Simulation summary

| Compound | Space group | System | Theory | Remark | Result |
|---|---|---|---|---|---|
| monoclinic strontium scandium phosphide Sr3ScP3 | P21/c | scandium-on-strontium antisite (Sc_Sr), 4e (0.31, 0.74, 0.79) | r2SCAN+rVV10 with HSE06 band edges | further charges may be stable | (+1/0) defect level above the top of the valence band 1.84 eV; (+1/0) defect level below the bottom of the conduction band 0.51 eV |
| orthorhombic copper zinc silicon selenide | - | silicon-site phosphorus (P_Si) | HSE06 | - | (+1/0) defect level above the top of the valence band 0.97 eV; (+1/0) defect level below the bottom of the conduction band 0.78 eV; (0/-1) defect level above the top of the valence band 1.26 eV; (0/-1) defect level below the bottom of the conduction band 0.49 eV |
| cubic thallium vanadium selenide Tl3VSe4 | I-43m | selenium-site fluorine (F_Se) | HSE06 | - | (+1/0) defect level above the top of the valence band 1.18 eV; (+1/0) defect level below the bottom of the conduction band 1.12 eV; (0/-1) defect level above the top of the valence band 1.42 eV; (0/-1) defect level below the bottom of the conduction band 0.88 eV |
| orthorhombic vanadium pentoxide | Pnma | oxygen-site sulfur (S_O), 4c site (0.29, 0.25, 0.88) | r2SCAN+rVV10 with HSE06 band edges | further charges may be stable | (+4/0) defect level above the top of the valence band 2.25 eV; (+4/0) defect level below the bottom of the conduction band 1.31 eV |